1. Al_W in a-Ta$_{40}$W$_{35}$Si$_{25}$, average over sites: RPBE on r2SCAN geometries (remark: not checked against measurements; a learned potential made the glass; only 2 sites gave a value) energy of substitution with Al and W chemical potentials taken from the bulk elements -0.19 eV